{"formula": "trigonal Cd2STe", "sg": "#156", "xc": "PET-OMAD-S (machine-learned potential)", "mean lattice thermal conductivity at 300 K [W/(m K)]": 3.801, "lattice thermal conductivity across the c axis at 300 K [W/(m K)]": 3.991, "lattice thermal conductivity along the c axis at 300 K [W/(m K)]": 3.422, "mean lattice thermal conductivity at 300 K with a single isotope of each element [W/(m K)]": 3.865}
{"formula": "RbKPtC2", "sg": "P3m1", "xc": "TM", "energy of formation [eV/atom]": 0.00}
{"formula": "rhombohedral Pt3Ru2", "sg": "#166", "case": "(0001) biaxial strain, ε = +0.8%", "xc": "PET-OMat-S (machine-learned potential)", "remark": "without LO-TO splitting", "top optical phonon [cm-1]": 245}
{"formula": "trigonal MoNbSeTe3", "sg": "#156", "case": "ε_biax = +3% in the (0001) plane, all other strains zero", "xc": "rMGGAC", "density of states within about 0.2 eV of the Fermi level [states/eV per atom]": 0.265, "spin polarisation near the Fermi level [%]": -64.17, "largest spin moment on one atom [μB]": 0.632}
{"formula": "MgNi3Sc4", "sg": "Im-3m", "xc": "DFT-LDA", "density of states within about 0.4 eV of the Fermi level [states/eV per atom]": 0.675, "shear modulus (Hill average) [GPa]": 52.60, "Young's modulus (Hill average) [GPa]": 135.4, "highest zone-centre vibration of the computed cell [cm⁻¹]": 397.7, "energy of mixing from MgSc and NiSc in the Pm-3m structure [meV/atom]": 98.25, "Poisson's ratio (Hill average)": 0.287}
{"formula": "TiPd4", "sg": "I4/m", "xc": "GGA-PBEsol", "resistivity times mean free path, ρλ (in the basal plane) [10⁻¹⁶ Ω m²]": 15.60, "resistivity times mean free path, ρλ (along c) [10⁻¹⁶ Ω m²]": 12.73, "Poisson's ratio (Hill average)": 0.352, "longitudinal speed of sound in a polycrystal [km/s]": 5.173, "transverse speed of sound in a polycrystal [km/s]": 2.470, "elastic Debye temperature [K]": 338.5}
{"formula": "monoclinic Al3Zn3SbAs2Se3", "sg": "#8", "xc": "PET-MAD-S 1.6 (machine-learned potential)", "bulk modulus [GPa]": 58}
{"formula": "trigonal In4PSb3", "sg": "#156", "xc": "mBEEF", "density of states within about 0.2 eV of the Fermi level [states/eV per atom]": 0.038}
{"formula": "hexagonal CuBaP", "sg": "#187", "xc": "r²SCAN", "bulk modulus [GPa]": 63}
{"formula": "monoclinic aluminium phosphate (AlPO4)", "sg": "#4", "case": "(001) biaxial strain, ε = +2.4%", "xc": "r2SCAN+D3(BJ)-ATM", "theoretical smallest direct gap [eV]": 6.297}
{"formula": "rhombohedral B6Ge", "sg": "#166", "xc": "SCAN", "remark": "doubtful: it includes the strain energy of another functional's geometry", "energy of formation [eV/atom]": 0.07}
{"formula": "orthorhombic ZrBa6Se5S3", "sg": "#42", "xc": "GGA-PBEsol", "volume [Å³/atom]": 34.2}
{"formula": "tetragonal InScN2", "sg": "#115", "case": "-0.75% uniaxial deformation along [001]", "xc": "sX-LDA", "theoretical band gap [eV]": 1.90}
{"formula": "orthorhombic Ga5PAs3Sb", "sg": "#44", "case": "using the Al5PAs3Sb cell parameters", "xc": "r2SCAN0", "theoretical smallest direct gap [eV]": 1.913}
{"formula": "tetragonal In2Pt2CdMg", "sg": "#115", "case": "(001) biaxial strain, ε = -1%", "xc": "r²SCAN", "lattice constant a [Å]": 4.458, "lattice constant c [Å]": 6.403, "density [g/cm³]": 9.871, "mean distance to the nearest neighbour [Å]": 2.737, "shortest distance from Cd to its first shell of neighbours [Å]": 2.767, "longest distance from Cd to its first shell of neighbours [Å]": 2.767}
{"formula": "orthorhombic In2Ir3CoZr2", "sg": "#21", "case": "(010) biaxial strain, ε = +3%", "xc": "r²SCAN", "net moment [μB/atom]": 0.17}
{"formula": "orthorhombic strontium hafnate (SrHfO3)", "sg": "#63", "case": "(001) biaxial strain, ε = +1%", "xc": "r²SCAN", "energy relative to the unstrained cell [meV/atom]": 2.651, "mean in-plane stress, positive in tension [GPa]": 3.087}
{"formula": "monoclinic indium monoselenide", "xc": "r2SCAN+D3(BJ)", "remark": "doubtful: two programs disagree under rev-vdW-DF2", "lattice constant c [Å]": 4.760}
{"formula": "rhombohedral zinc silicon nitride (ZnSiN2)", "sg": "#160", "case": "[1-100], [0001] shear strain component = +4.5%", "xc": "r²SCAN", "mean distance to the nearest neighbour [Å]": 1.772, "shortest distance from Zn to its first shell of neighbours [Å]": 1.932, "longest distance from Zn to its first shell of neighbours [Å]": 2.112}
{"formula": "rhombohedral CrTa4", "sg": "#166", "xc": "GGA-PBEsol", "remark": "without LO-TO splitting", "top optical phonon [cm-1]": 218}
{"formula": "orthorhombic Ru3WTa", "sg": "#63", "xc": "MS-PBEl", "theoretical band gap [eV]": 0.00}
{"formula": "monoclinic SnCa2GeSe4", "sg": "#10", "case": "(001) biaxial strain, ε = -2.25%", "xc": "MACE-MPA-0 (machine-learned potential)", "lowest optical phonon at the zone centre (negative if imaginary) [cm⁻¹]": -36.46}
{"formula": "MnP-type nickel monosilicide", "sg": "#62", "xc": "GGA-PBEsol", "electron-phonon coupling constant λ": 0.204, "electrons' mean free path at 300 K [nm]": 15.58}
{"formula": "monoclinic AuKCsSb", "sg": "#11", "case": "under an applied pressure of 2 GPa", "xc": "r²SCAN", "remark": "without LO-TO splitting", "top optical phonon [cm-1]": 188}